First-principles data

Mg₄SSe₂Te (space group C2/m) was studied in DFT-r2SCAN, where its ⟨dNN⟩ (Mg site, 6-fold coordination) equals 2.773 angstrom.
Rb2MgThSe4 (space group P2/m) was studied in DFT-r2SCAN, where its ⟨dNN⟩ (Mg site, 6-fold coordination) equals 2.864 angstrom.